| formula | space group | system | theory | result |
|---|---|---|---|---|
| Ge3 Se2 Sn1 Te2 | Cm, no. 8 | (0 1 0) slab, d_slab = 10.3 Å | PBEsol | surface energy γ 0.36 J/m^2 |
| In1 O3 Sc1 | R3c, no. 161 | (11-20) slab, d_slab = 5.4 Å | PBEsol | average distance from each atom to its closest neighbor 2.027 Å; height difference between the highest and lowest nuclei in the film 4.547 Å; closest atom–atom distance 1.905 Å |
| Pb2CdAs2 | Cmc21 | - | PBEsol | computed Eg 0.40 eV |
| Ti3O5 | - | (001) film, about 10 Å thick, with V for the outermost Ti | r2SCAN | electronic DOS in a window of about ±0.2 eV centered on the Fermi energy 0.396 states/eV per atom; near-EF spin polarization 99.79 %; largest on-site spin moment 1.444 μ_B |